First-principles data

Formula	Case	Method	Remark	Result
polar Pca2₁ orthorhombic ZrO2	(111) film at +2% biaxial strain	HSE06 on r2SCAN+rVV10 geometries	not checked against measurements	theoretical band gap 5.50 eV
bare cubic TaN(100), distorted	reaction MoO2Cl2 → MoO2Cl* + Cl*, 1.54 nm² cell	optB88-vdW//r2SCAN+rVV10	r2SCAN+rVV10 missed its lab check on barriers; a higher saddle may lie on the way; a structure isn't fully relaxed; its electronic state is in doubt; the ideal slab's distortion is peculiar to this cell; the saddle may be that of another motion	activation barrier (from the adsorbed state) 0.91 eV; transition-state energy (relative to the separated reactants) -5.08 eV